Simulation summary

## silicon ditelluride (SiTe$_{2}$) in P2$_{1}$/c, #14, freestanding sheet, 2 monolayers
mTASK results
electron affinity: 2.94 eV

## In3GaPAs3 in P3m1, (11-20) surface, 10.5 Å film
GGA-PBEsol results
electron affinity: 4.10 eV

## Ba$_{3}$Cu$_{2}$O$_{5}$, slab cut parallel to the (010) plane, about 8 Å thick, orientation given in the ordered crystal's axes, with lead in place of the outermost barium
HSE results
remark: doubtful
electron affinity: 3.31 eV

## (11-20) KNaPH surface in P3m1, #156, 14.9-Å-thick slab
DFT-LDA results
electron affinity: 2.25 eV

## La3PAs2 in Immm, (001) surface, 12.9 Å film
HSE results
remark: doubtful: this k-mesh is coarse for a metal
electron affinity: 3.49 eV

## (10-10) Cs$_{3}$Cl$_{2}$Br surface in P-3m1, #164, 12.8-Å-thick slab
PBEsol+D3(BJ) results
electron affinity: 1.08 eV

## Li4CuNCl2 in Immm, (010) surface, 14.7 Å film
DFT-LDA results
remark: doubtful: the smearing may have much effect on the result
electron affinity: 1.56 eV

## Pt$_{3}$S$_{2}$Te$_{4}$, freestanding sheet
GGA-PBEsol results
electron affinity: 4.28 eV